Calculated properties

At the r²SCAN level, the barium silver gold nitride Ba₈AgAu₂N (space group Cmmm) shows a Ba 5p PDOS per atom integrated over occupied states of 6.0, an EF-referenced center of mass of the occupied Ba 5p partial DOS of -14.46 eV, an Ag 4d PDOS per atom integrated over occupied states of 9.9, an EF-referenced center of mass of the occupied Ag 4d partial DOS of -5.17 eV, an Au 5d PDOS per atom integrated over occupied states of 9.8 and an EF-referenced center of mass of the occupied Au 5d partial DOS of -4.76 eV.

At the r²SCAN level, the aluminum chromium sulfide AlCrS₃ (space group Pnma) shows a modulus of rigidity of 25.6 GPa, a tensile modulus of 64.4 GPa, a Poisson's coefficient ν of 0.26, a ρ of 2.82 g cm⁻³, a bulk modulus under hydrostatic loading of 43.5 GPa and an A^U of 1.2.

At the r²SCAN level, the La-Ir-Ag compound La₅IrAg₂ (space group Pbam) shows an unscreened intraband plasma energy of 2.20 eV, a minimum Drude plasma frequency over polarization directions of 1.93 eV, a lowest plasmon energy of 11.27 eV, a plasmonic quality factor −ε1/ε2 at 633 nm of 0.59, an absorptance averaged over the solar spectrum in the opaque limit of 39 % and a fraction of daylight transmitted by a 10-nm-thick film of 37 %.

At the r²SCAN level, the nickel zinc boride Ni₃ZnB₂ (space group C2/m) shows a C11 of 390 GPa, a C12 of 185 GPa, a C13 of 121 GPa, a C22 of 276 GPa, a C23 of 170 GPa and a C33 of 334 GPa.

According to r²SCAN, the Y-Ni-Pt-In compound Y₂Ni₃PtIn₂ (space group P3m1) has a plasma frequency of 4.39 eV, a r.m.s. Fermi speed of 4.48 ×10⁵ m/s, an interconnect figure of merit ρλ of 12.3 ×10⁻¹⁶ Ω m², a smallest principal plasma frequency of 3.63 eV, a maximum plasma energy ħω_p of 4.72 eV and a ρ0λ along the best axis of 10.7 ×10⁻¹⁶ Ω m².

At the r2SCAN shifted to the HSE06 gap level, Li2InAlF6 (space group Imm2) shows an index of refraction for a-polarized light (589 nm) of 1.62, a refractive index nb at 589 nm of 1.61 and an index of refraction for c-polarized light (589 nm) of 1.62.

At the HSE level, the cesium lutetium arsenide Cs₃LuAs₂ (space group Ibam) shows a theoretical VBM–CBM gap of 1.3 eV.

At the r²SCAN level, the Ba-Mg-In compound BaMg₃In₃ (space group Pmmn) shows an optical absorption per unit volume of a small spherical particle in water between 400 and 700 nm of 11 μm²/μm³ and an optical absorption per unit volume of a small spherical particle in water between 700 and 1350 nm of 3.5 μm²/μm³.

According to r²SCAN, RbBi₃O₄I₂ (space group Amm2) has an effective mass of electrons of 0.52 m0.

At the r²SCAN level, the barium indium oxide Ba₄In₂O (space group P2₁/m) shows a Ba 5p PDOS per atom integrated over occupied states of 5.9, an EF-referenced center of mass of the occupied Ba 5p partial DOS of -14.18 eV, an In 5s PDOS per atom integrated over occupied states of 1.5, an EF-referenced center of mass of the occupied In 5s partial DOS of -4.92 eV, an In 5p PDOS per atom integrated over occupied states of 3.0 and an EF-referenced center of mass of the occupied In 5p partial DOS of -0.81 eV.

At the r²SCAN level, the zirconium palladium nitride Zr₃PdN (space group Cmcm) shows a C11 of 287 GPa, a C12 of 120 GPa, a C13 of 108 GPa, a C22 of 234 GPa, a C23 of 106 GPa and a C33 of 281 GPa.

At the HSE level, Cs₂AgCrCl₆ double perovskite (space group Fm3̄m) shows a largest sphere-integrated Cr moment magnitude of 2.81 μB.

At the r²SCAN level, the Ba-Pt-Ga compound BaPt₂Ga₂ (space group P4/nmm) shows a plasma frequency of 4.51 eV, a r.m.s. Fermi speed of 5.89 ×10⁵ m/s, an interconnect figure of merit ρλ of 14.9 ×10⁻¹⁶ Ω m², a smallest principal plasma frequency of 2.62 eV, a maximum plasma energy ħω_p of 5.20 eV and a ρ0λ along the best axis of 11.2 ×10⁻¹⁶ Ω m².

At the r²SCAN level, La2Co2Cu (space group Immm) shows an average QTAIM charge of La of 1.12 e, an average QTAIM charge of Co of -0.76 e and an average QTAIM charge of Cu of -0.72 e.

At the r²SCAN level, 119Sn Mössbauer spectroscopy of Sn₃B₄O₉ (space group P2₁/c) shows a mean IS (vs. CaSnO₃ or SnO₂) of 3.19 mm/s.

At the r²SCAN level, the Gd-Mg-Cu-Ga compound Gd₃Mg₃CuGa₂ (space group P6̄2m) shows a V/N of 23 Å³/atom.